Calculations on manganese molybdate (C2/c) with rVV10 (remark: not the ground state) yield a lattice parameter a of 6.577 Å, a lattice parameter b of 11.97 Å, a c-axis lattice parameter of 4.886 Å, a mass density of 4.909 g/cm³, an average nearest-neighbor distance of 1.865 Å and an interaxial angle β in the conventional cell of 130.9 degrees. Experimentally, MnMoO4 (α, C2/m) has a density of 4.05 g/cm³ (297 K, pycnometry).